Calculated properties

HSE03 gives YScSi2O7 (space group C2/m) (C2 configuration, 67% heteroatomic pairs) (remark: doubtful: it includes the strain energy of another functional's geometry) a total energy with respect to the C2 configuration with 100% unlike-atom pairs of 0.473 meV atom⁻¹.